Calculated properties

rock salt AlN with Mg on 12.5% of the cation sites and Mo on 4.17% of the cation sites (stress-free, one quasi-random Al40Mg6Mo2N48 cell) was studied in r2SCAN+rVV10, where its CN_eff(Al) equals 5.9, its d_mean(Al), bond length equals 2.027 Å, its CN_eff(Mg) equals 5.9, its d_mean(Mg), bond length equals 2.114 Å, its CN_eff(Mo) equals 5.5 and its d_mean(Mo), bond length equals 1.993 Å. wurtzite AlN doped with 8.33% B on the cation sites ((0001) thin film under -3% biaxial strain, one quasirandom Al44B4N48 supercell) was studied in r2SCAN+rVV10, where its CN_eff(Al) equals 4.0, its d_mean(Al), bond length equals 1.854 Å, its CN_eff(B) equals 3.9, its d_mean(B), bond length equals 1.630 Å, its CN_eff(N) equals 3.8 and its d_mean(N), bond length equals 1.822 Å. Within r2SCAN+rVV10, wurtzite Al0.83Sc0.17N doped with 2.08% In on the cation sites (zero pressure, one Al39Sc8InN48 SQS) is found to have a CN_eff(Al) of 4.0, a d_mean(Al), bond length of 1.900 Å, a CN_eff(In) of 4.0, a d_mean(In), bond length of 2.100 Å, a CN_eff(Sc) of 4.0 and a d_mean(Sc), bond length of 2.064 Å. Within r2SCAN+rVV10, rutile TiO2 with 2 Al for Ti and 1 Mo for Ti in 8 formula units (lowest arrangement found, stress-free, space group Imm2) (remark: not checked against measurements) is found to have a CN_eff(Al) of 5.9, a maximum displacement d_max of Al from its ideal site of 0.10 Å, an average bond length at the Mo sites of 1.873 Å, a shortest bond distance involving molybdenum of 1.784 Å, a CN_eff(Mo) of 5.1 and a maximum displacement d_max of Mo from its ideal site of 0.28 Å. Within r2SCAN+rVV10, In-doped rocksalt AlN with 33.3% of the cation sites substituted (zero pressure, one Al32In16N48 SQS) is found to have a CN_eff(Al) of 5.5, a d_mean(Al), bond length of 2.061 Å, a CN_eff(In) of 5.8, a d_mean(In), bond length of 2.228 Å, a CN_eff(N) of 5.4 and a d_mean(N), bond length of 2.104 Å. wurtzite Al0.67Sc0.33N with Ga on 16.7% of the cation sites ((0001) film at -3% biaxial strain, one quasi-random Al24Sc16Ga8N48 cell) was studied in r2SCAN+rVV10, where its CN_eff(Al) equals 4.0, its d_mean(Al), bond length equals 1.884 Å, its CN_eff(Sc) equals 4.0, its d_mean(Sc), bond length equals 2.050 Å, its CN_eff(Ga) equals 4.0 and its d_mean(Ga), bond length equals 1.941 Å. Within r2SCAN+rVV10, B4 Al0.75Sc0.25N with 4.17% cation deficiency and 4.17% nitrogen deficiency in the form of charge-compensating vacancies (zero pressure, one Al34Sc12N46 SQS) is found to have a CN_eff(Al) of 3.9, a d_mean(Al), bond length of 1.895 Å, a CN_eff(Sc) of 4.0, a d_mean(Sc), bond length of 2.079 Å, a CN_eff(N) of 3.7 and a d_mean(N), bond length of 1.926 Å. Within r2SCAN+rVV10, zinc blende AlN doped with 16.7% Cr on the cation sites (zero pressure, one Al40Cr8N48 SQS) is found to have a CN_eff(Al) of 4.0, a d_mean(Al), bond length of 1.891 Å, a CN_eff(Cr) of 4.0, a d_mean(Cr), bond length of 1.944 Å, a CN_eff(N) of 4.0 and a d_mean(N), bond length of 1.898 Å. Within r2SCAN+rVV10, rock salt AlN with Zn on 8.33% of the cation sites and O on 8.33% of the anion sites (stress-free, one quasi-random Al44Zn4N44O4 cell) is found to have a CN_eff(Al) of 6.0, a d_mean(Al), bond length of 2.018 Å, a CN_eff(Zn) of 5.8, a d_mean(Zn), bond length of 2.106 Å, a CN_eff(N) of 6.0 and a d_mean(N), bond length of 2.022 Å. Within r2SCAN+rVV10, Al,Ga-codoped polar orthorhombic (Pca2_1) Hf0.5Zr0.5O2 with Al on 6.25% and Ga on 6.25% of the cation sites and compensating vacancies on 3.12% of the O sites (zero pressure, one Hf14Zr14Al2Ga2O62 SQS) (remark: the polar phase is strongly distorted) is found to have a CN_eff(Al) of 4.9, a d_mean(Al), bond length of 1.889 Å, a CN_eff(Hf) of 6.3, a d_mean(Hf), bond length of 2.114 Å, a CN_eff(Zr) of 6.4 and a d_mean(Zr), bond length of 2.127 Å. Within r2SCAN+rVV10, strontium and tin co-doped zinc blende AlN, 16.7 at.% Sr and 16.7 at.% Sn on the cation sublattice (zero pressure, one Al32Sr8Sn8N48 SQS) is found to have a CN_eff(Al) of 3.9, a d_mean(Al), bond length of 1.912 Å, a CN_eff(Sn) of 4.0, a d_mean(Sn), bond length of 2.078 Å, a CN_eff(Sr) of 4.0 and a d_mean(Sr), bond length of 2.400 Å. (Al, Sb) co-doped anatase TiO2 (1 Al_Ti + 1 Sb_Ti in 8 f.u.) (most stable of the configurations tested, unstressed P-42m structure) was studied in r2SCAN+rVV10 (remark: not checked against measurements), where its CN_eff(Al) equals 6, its maximum displacement d_max of Al from its ideal site equals 0.00 Å, its average bond length at the Sb sites equals 1.972 Å, its shortest bond distance involving antimony equals 1.965 Å, its CN_eff(Sb) equals 6 and its maximum displacement d_max of Sb from its ideal site equals 0.00 Å. polar orthorhombic (Pca21) Hf0.5Zr0.5O2 with Al on 12.5% of the cation sites and F on 6.25% of the anion sites (zero pressure, one Hf14Zr14Al4O60F4 SQS) was studied in r2SCAN+rVV10 (remark: a more distorted form of the stress-free polar phase is lower), where its CN_eff(Al) equals 5.4, its d_mean(Al), bond length equals 1.906 Å, its CN_eff(Hf) equals 6.4, its d_mean(Hf), bond length equals 2.114 Å, its CN_eff(Zr) equals 6.4 and its d_mean(Zr), bond length equals 2.131 Å. AlN:Lu (16.7 cat%), layered hexagonal structure with the layers fixed flat (in-plane lattice fixed to that of wurtzite (0001) at -2% biaxial strain, one Al40Lu8N48 special quasirandom structure) was studied in r2SCAN+rVV10, where its CN_eff(Al) equals 3.2, its d_mean(Al), bond length equals 1.789 Å, its CN_eff(Lu) equals 4.2, its d_mean(Lu), bond length equals 2.090 Å, its CN_eff(N) equals 3.0 and its d_mean(N), bond length equals 1.806 Å. layered hexagonal Al0.75Sc0.25N, held flat, with Si substituted on 6.25% of cation sites and 2.08% of cation sites left vacant for charge compensation (zero pressure, one Al32Sc12Si3N48 SQS) was studied in r2SCAN+rVV10, where its CN_eff(Al) equals 4.5, its d_mean(Al), bond length equals 1.960 Å, its CN_eff(Sc) equals 4.8, its d_mean(Sc), bond length equals 2.099 Å, its CN_eff(Si) equals 3.9 and its d_mean(Si), bond length equals 1.806 Å. Within r2SCAN+rVV10, wurtzite AlN with Be on 4.17% of the cation sites and Si on 4.17% of the cation sites (stress-free, one quasi-random Al44Be2Si2N48 cell) is found to have a CN_eff(Al) of 4.0, a d_mean(Al), bond length of 1.885 Å, a CN_eff(Be) of 3.9, a d_mean(Be), bond length of 1.822 Å, a CN_eff(Si) of 4.0 and a d_mean(Si), bond length of 1.772 Å.